Computed values

Crystal & System & Method & ²⁵Mg quadrupolar coupling constant C$_{Q}$ [MHz] & Voronoi spin population of the atom [electrons] \\
\hline
magnesium monoxide & B–B defect pair (BMg–BMg), charge -1, spin 1/2, about C2v symmetry, nucleus: Mg with 6 O at 1.91 to 2.14 Å, 4.4 Å from the atom with the most spin, mean of 2 alike & DD-PBE0 on HSE06 geometries & -14.5 & 0.006 \\